Calculated properties

TiAl2SrO6 (P4/mmm) by HSE03 => calculated energy band gap 1.03 eV